Mn2Co3Ni3 [P-4m2] was studied in DFT (PBE) (remark: doubtful), where its spin polarization near EF equals 12.93 %. Within rev-vdW-DF2, brucite-type H2CoO2 is found to have a spin polarization near EF of -99.88 % and a highest spin moment of any atom of 2.612 Bohr magnetons. Within DFT (LDA), CuFe7C2 [P4/mmm, tetragonal] (biaxially strained by -1.5% in the (001) plane, cell otherwise fixed) is found to have a spin polarization near EF of -21.40 %, a highest spin moment of any atom of 2.916 Bohr magnetons and a half-trace of the in-plane stress tensor (compression negative) of -10.67 GPa. Within DFT (r2SCAN), LuCo3P2 [P6/mmm, hexagonal] (remark: doubtful) is found to have a spin polarization near EF of 41.84 %.